DFT results

| formula | system | method | remark | result |
|---|---|---|---|---|
| bare (111)-oriented Rh | band of the wag of NH2 bonded to N and Rh (mixed with the bend of NH bonded to N and two Rh; one mode per cell) at the reacting site after the step N2H4 → NHNH2* + H* (N2H4 dissociates at a bond to H), slab model with a cell area of 1.0 nm² | r²SCAN+rVV10 | the product may have lower forms | relative contribution of the named vibration to the band 70 % |
| In-Ga-Zn oxide (amorphous, 1:4:1 metal atomic ratio) | Ga atom (bonded to 4 O; 3.90 Å from the defect) at interstitial H (charge -1; as a hydroxyl; nearest metals Ga at 2.5 Å, Ga at 2.6 Å, In at 2.8 Å, Ga at 2.8 Å and Ga at 3.6 Å) | HSE06 on r²SCAN geometries | such values missed their lab check; a learned potential made the glass; metals trap two of the electrons, and in HSE06 such forms are almost never as stable as charge +1 | quadrupole interaction constant C_Q of the ⁷¹Ga nucleus 20.8 MHz |
| perovskite (BaTiO$_{3}$)_8 containing 1 Ba-site Na and 1 O-site F | lowest-energy configuration found, zero stress, space group P1, pseudocubic axes with a ≤ b ≤ c | PBEsol | not checked against measurements; functionals give different space groups; includes local shifts around the defects | avg. Ti polar shift ∥ a 0.002 angstrom; average b-axis polar displacement of titanium atoms 0.109 angstrom; polar displacement parallel to c averaged over titanium sites 0.114 angstrom |
| In-Ga-Zn oxide (amorphous, 1:3:2 metal atomic ratio) | 19 non-hydroxyl O atoms (those within 4 Å of the defect) at an O vacancy holding two H (charge +2; as one H on metal and a hydroxyl; the missing O was bonded to 2 Ga and 2 Zn; nearest metals Zn at 1.5 Å, Ga at 1.9 Å, Zn at 2.2 Å, Ga at 2.3 Å and Ga at 3.3 Å) | r2SCAN | not checked against measurements; a learned potential made the glass; without the cell's charged background, about 0.2 eV higher per unit of positive charge | mean initial-state chemical shift in O 1s binding energy with respect to the same sites in the defect-free host 0.06 eV |
| gas-phase ligand exchange AlH(CH3)2 + Si(CH3)3(N(CH3)2) → AlH(N(CH3)2)(CH3) + Si(CH3)4 | - | PW6B95-D3(BJ)//ωB97X-D3(BJ) | not checked against measurements | activation enthalpy ΔH‡ at 298 K for the singlet pathway from isolated reactants 47.9 kJ mol⁻¹ |
| aqueous-phase ligand exchange between [TeO(OH)$_{2}$(H$_{2}$O)] and H$_{4}$SiO$_{4}$ yielding [Te(H$_{3}$SiO$_{4}$)(OH)$_{3}$] + H$_{2}$O | ligand, in any protonation state: silicate | ωB97M-V/SMD//B3LYP-D4 with no outer waters | not checked against measurements, and ωB97M-V/SMD's mean absolute error on binding constants is 9.3 log units | decadic logarithm of K$_{eq}$ at 25 °C 0.7; Δ$_{r}$G° at 25 °C -4.0 kJ mol⁻¹ |
| wet chemical oxidation of the Al-Sb bond in AlSb (cluster model AlCl2(H2O)-SbH2) by aqueous Br2 | oxidation in a single elementary step, 1 molar etchant, 3 more waters included explicitly | ωB97M-V/SMD//B3LYP-D4 | this method missed its lab check; no saddle was found, so a constrained structure stands in for it; includes the metal's uptake of water; the metal may hold too few waters | electronic energy of the transition state relative to the separated reactants (Sb-Br forms, Al-Sb breaks and Br-Br breaks) -60.5 kJ/mol |
| amorphous In-Ga oxide (In:Ga = 1:2) | O atom (neighbours Ga at 1.86 Å (which has 5 O), Ga at 1.90 Å (5 O), In at 2.09 Å (5 O)), defect-free, quenched sample 8, 1 eV broadening, energy scale calibrated to ZnO's measured peak | r²SCAN with a full core hole | not checked against measurements; a learned potential made the glass | σ$_{peak}$ (O K-edge absorption, 1st of 4 peaks) 1.14 Mb; maximum cross-section σ$_{max}$ of O K-edge absorption peak 2 of 4 0.80 Mb; σ$_{abs}$ at the 3rd of 4 O K-edge peaks 0.73 Mb; σ$_{peak}$ (O K-edge, peak 4 of 4) 0.51 Mb |